Calculated properties

| crystal | space group | system | theory | remark | energy relative to the P1 ordering with 50% unlike pairs [meV per atom] |
|---|---|---|---|---|---|
| FrCs$_3$H$_4$O$_4$ | Cm, No. 8 | - | PET-MAD-S 1.6 (machine-learned potential) | - | 4.018 |
| ZnIn3AsTe4 | P1 | P1 order with 44% unlike pairs | Hartree-Fock | doubtful: it includes the strain energy of another functional's geometry | 4.733 |